Computed values

Within ωB97X-D3(BJ), gaseous Ta(CH3CH2O)Br4 is found to have a μ of 4.48 D. a missing In atom near the interface of Al<sub>2</sub>O<sub>3</sub> on In<sub>0.5</sub>Ga<sub>0.5</sub>As(001) terminated by cations (0.3 Å into the In0.5Ga0.5As from interface 2, the lower cation-terminated (001) face of In0.5Ga0.5As against Al2O3, at a site bonded to 2 As + 3 O) was studied in DFT-HSE06 (remark: one site in one model; the defect moves or rebonds away from this site; includes a wider rearrangement of the stack; not converged with the cell's size; this method missed its lab check; includes rebonding), where its total mass-weighted displacement, +1/-1 equals 37.9 amu^½ Å. a 5-atom Sb cluster on bare MgO(100) (lowest form found, unreacted with the surface) was studied in rev-vdW-DF2 (remark: the same calculation in r2SCAN+rVV10 missed its lab check), where its energy released per atom when isolated adatoms aggregate into the cluster (positive if exothermic) equals 1.72 eV, its dissociation energy for loss of one atom as an isolated adatom equals 1.11 eV, its average binding energy per atom of the supported cluster, free-atom reference (positive = bound) equals 2.42 eV and its binding energy relative to separate adsorbed clusters of 3 and 2 atoms (positive if bound) equals 1.55 eV. the second transition state in the aqueous oxidation of the Si-H bond of SiH3-H by H2O2 with NH3 (3 further explicit waters, etchant at 1 mol/L, its parts already together, multistep oxidation; at this point: H-O forms, Si-H breaks, O-O breaks and H transfer) was studied in B3LYP-D4/C-PCM, where its silicon–hydrogen separation along the bond to the leaving group equals 1.616 angstrom and its magnitude of the imaginary frequency ν‡ equals 651 1/cm.